## SrYCuS2Se (space group Cmcm)
PET-OMat-S (machine-learned potential) results
frequency of the lowest Γ-point optical mode (negative values denote imaginary frequencies): 32.35 1/cm

## Ta4Os2NiPdSn4 (space group I-4)
PBEsol results
frequency of the lowest Γ-point optical mode (negative values denote imaginary frequencies): 90.90 1/cm

## Zr2NbCo2 (space group Immm)
PET-OMat-S (machine-learned potential) results
frequency of the lowest Γ-point optical mode (negative values denote imaginary frequencies): 98.19 1/cm

## Zr6PdSn (space group P3)
PET-OMAD-S (machine-learned potential) results
frequency of the lowest Γ-point optical mode (negative values denote imaginary frequencies): 57.94 1/cm

## LaAg5Se4 (space group C2/m)
PET-OMAD-S (machine-learned potential) results
frequency of the lowest Γ-point optical mode (negative values denote imaginary frequencies): 14.97 1/cm

## C14N2H6SeS (space group P1)
r²SCAN+D3(BJ) results
frequency of the lowest Γ-point optical mode (negative values denote imaginary frequencies): 54.95 1/cm

## AgAsF4 (space group P4/mmm)
PBEsol results
frequency of the lowest Γ-point optical mode (negative values denote imaginary frequencies): -240.7 1/cm
optical absorption threshold at 10 per micron: 3.626 eV
optical reflectivity at a wavelength of 589 nm: 13.26 %
n(589 nm): 2.145
extinction coefficient k at 589 nm: 0.013
n(193 nm): 1.593

## InAl3As3Sb (space group Amm2)
SevenNet-l3i5 (machine-learned potential) results
frequency of the lowest Γ-point optical mode (negative values denote imaginary frequencies): 52.43 1/cm

## Rb2MgBr2Cl2 (space group I4/mmm)
PET-MAD-S 1.6 (machine-learned potential) results
frequency of the lowest Γ-point optical mode (negative values denote imaginary frequencies): 50.29 1/cm

## Pd3Nb2S8 (space group P-3m1)
rVV10 results
frequency of the lowest Γ-point optical mode (negative values denote imaginary frequencies): 71.69 1/cm

## CdSbAs (space group P3m1)
r2SCAN results
frequency of the lowest Γ-point optical mode (negative values denote imaginary frequencies): 88.71 1/cm

## Li2MnGeSe4 (space group I-42m)
PET-OMat-S (machine-learned potential) results
frequency of the lowest Γ-point optical mode (negative values denote imaginary frequencies): 68.66 1/cm